Simulation summary

## InGaSSe in R3m, freestanding sheet, 4 layers
HSE03 results
CBM depth below vacuum: 4.48 eV

## copper(II) metavanadate (CuV₂O₆) in P-1, (100) slab, 3.5 Å film
DFT-PBEsol results
CBM depth below vacuum: 5.99 eV